Simulation summary

At the HSEsol level, Ni4Sr3BaSi4 in I4mm, no. 107 (+2.25% biaxial (100) strain at constant perpendicular cell length) shows a calculated band gap Eg of 0.00 eV.
According to revPBE0, Hg3BeSe2Te2 in Cmm2, no. 35 has a calculated band gap Eg of 1.49 eV.
At the DFT-r2SCAN level, RuCa2H6 in Fm-3m, no. 225 shows an average ε∞ of 4.309, an isotropically averaged refractive index n(λ → ∞) of 2.076 and a birefringence Δn (ne − no) of 0.000.
According to DFT-r2SCAN, MnAuCuGeSe4 in I-4, no. 82 has a mass density of 6.175 g/cm3, an average nearest-neighbor distance ⟨dNN⟩ of 2.443 Å, an a-axis lattice constant of 5.779 Å, a cell parameter along the c axis of 11.34 Å, an average nearest-neighbor distance around Cu (CN = 4) of 2.396 Å and an average nearest-neighbor distance around Au (CN = 4) of 2.590 Å.
At the DFT-PBEsol level, Cu2CdSnSe2S2 in Fmm2 shows a polycrystalline shear modulus in the Voigt-Reuss-Hill approximation of 23.17 GPa, a VRH Young's modulus of 62.45 GPa, a maximum zone-centre vibrational frequency of the computational cell of 307.4 cm^-1, an excess enthalpy over a mechanical mixture of I-42m Cu2CdSnSe4 and I-42m Cu2CdSnS4 of 5.257 meV atom⁻¹, a νH of 0.348 and a polycrystalline P-wave velocity of 4.285 km/s.
At the DFT-PBEsol level, Cd4SSe3 in P3m1 (remark: without LO-TO splitting) shows a maximum zone-center phonon frequency (no LO-TO splitting) of 272 cm^-1.
At the DFT-PBEsol level, Hf3C2N in P-3m1, no. 164 (strained +1.8% in shear between [0001] and [1-100]) shows a lowest optical phonon frequency at Γ (imaginary shown as negative) of 103.3 cm^-1.
According to vdW-DF3-opt1, A15 SnTa3 (under biaxial strain of -1.2% in the (001) plane) has a calculated band gap Eg of 0.00 eV. Experiment gives unstrained SnTa3 (A15, Pm-3n) a band gap of 0 eV (a metal, no gap).